Calculated properties

Bi4Sb2Se4Te5 in No. 1 by rVV10 -> calculated electronic gap between occupied and empty levels 0.148 eV
O6PrSbSr2 in No. 14 by r2SCAN meta-GGA -> largest atomic spin magnetic moment 1.832 μB
(11-20)-oriented Cd3S2Te3Zn2 surface in No. 160, 4.3 Å film by DFT-LDA -> valence band maximum below the vacuum level 5.82 eV
Hf5N4 in R-3m by r2SCAN meta-GGA -> formation energy per atom -1.68 eV atom⁻¹
CdInSbSe in No. 160, Ga on the Cd site, 1 in 7 by r2SCAN meta-GGA -> unit-cell parameter a 4.516 Å, lattice parameter c 21.82 Å, ⟨dNN⟩ (dopant site, 4-fold coordination) 2.645 Å, ΔV_atom/V_atom -0.160 %
Al2AsN in No. 8 by TPSS -> cell volume per atom 15.6 Å^3/atom
CdPb2SeTe2 in No. 12, neutral Cd vacancy (next to 6 Te), 36-atom cell by r2SCAN meta-GGA (remark: doubtful: the cells may differ in a second way, such as a distortion that only some of them made, so their differences needn't come from the stated change) -> calculated widest DOS gap near the Fermi level EF 0.496 eV
Ga2Mg in No. 139, Al on the Mg site, 1 in 9 by r²SCAN-L (remark: doubtful) -> DOS near EF (about ±0.4 eV) 0.388 states/eV per atom
AgAlZr in No. 157, neutral Zr on the Al site, 27-atom cell, from the pure elements by r2SCAN meta-GGA -> E_f 2.22 eV
(10-10)-oriented CsI3V surface in No. 194, 20.7 Å film by r2SCAN meta-GGA (remark: not the ground state) -> net magnetization 0.60 Bohr magnetons per atom
MgCd2Hg2S5 in I-4m2, (100) surface, 6.2 Å film by HSE06 hybrid DFT -> calculated bandgap energy 2.13 eV
LN-type zinc tin trioxide, W on the Zn site, 1 in 8 by AM05 (remark: doubtful: the moment doesn't fit the electron count, so bands are partly filled on this k-mesh) -> M_tot per cell 2.593 μB, largest atomic spin magnetic moment 1.965 μB